Calculated properties

| Crystal | Space group | System | Functional | Remark | Result |
|---|---|---|---|---|---|
| TiNbCo8Al2 | P3m1 | neutral point defect Co_{Al} (next to 3 Al, 12 Co and 1 Ti), 36 atoms per supercell | r²SCAN | doubtful | mean outward displacement of first-shell atoms from the defect site -0.028 Å; greatest distance moved by any host atom 0.141 Å |
| TiVNi2Si3Ge | C2/m | - | MACE-MPA-0 (machine-learned potential) | doubtful: it relaxed to a cell whose proportions differ from the given one's by over 8% | atomic volume 12.6 Å^3/atom |
| Sr2NiCuSb2 | P-6m2 | neutral point defect Vac_{Sb} (next to 3 Cu), 24-atom host supercell, chemical potentials taken from the elemental phases | LDA | doubtful: it includes the strain energy of another functional's geometry | formation enthalpy 3.43 eV |
| CaFeO2Cl | C2/m | - | r²SCAN | not the ground state | largest on-site spin moment 3.924 Bohr magnetons |
| Hg3Zn4Te7 | P1 | B substituting for Zn (site 2 of 4), 1 in 8 | HSE06 | - | theoretical width of the largest electronic gap close to EF 0.705 eV; theoretical energy separation between the highest filled and lowest empty states 0.000 eV |
| HgPF6Br | P1 | - | PBEsol+D3 | - | conduction-band effective mass 0.47 m_e |
| GeSi11C2 | R3m | - | PBEsol | - | average DOS within approximately ±0.4 eV of the Fermi level 0.131 states/eV per atom |
| Sn3S5Se | P31m | - | rVV10 | - | reciprocal of the direction-averaged inverse hole effective mass 0.663 m_e |